First-principles data

ordered Ga$_{0.75}$Al$_{0.25}$N [I$\bar{4}$2m], neutral V$_{\mathrm{Ga}}$ defect (site 2 of 2), 32-site supercell / DFT (r2SCAN) / mean outward relaxation of the nearest neighbours around the defect 0.327 Å / largest displacement magnitude among host-lattice atoms 0.329 Å
La$_4$Rh$_3$ [I$\bar{4}$3d], neutral V$_{\mathrm{La}}$ defect, 28-site supercell / DFT (r2SCAN) / mean outward relaxation of the nearest neighbours around the defect 0.522 Å / largest displacement magnitude among host-lattice atoms 1.607 Å
Fe3In [P63/mmc], neutral In vacancy, 24-atom cell / DFT (r2SCAN) / mean outward relaxation of the nearest neighbours around the defect -0.102 Å / largest displacement magnitude among host-lattice atoms 0.156 Å
NbRu$_3$Al$_2$ [P4/mmm], neutral V$_{\mathrm{Nb}}$ defect, 24-site supercell / DFT (r2SCAN) / mean outward relaxation of the nearest neighbours around the defect -0.021 Å / largest displacement magnitude among host-lattice atoms 0.073 Å